Simulation summary

Q: What does r2SCAN, with independent particles give for La3Bi3O11 (space group Pn-3)?
A: The film's extinction coefficient k at 248 nm is 0.50 and the film's refractive index n at 248 nm is 2.45.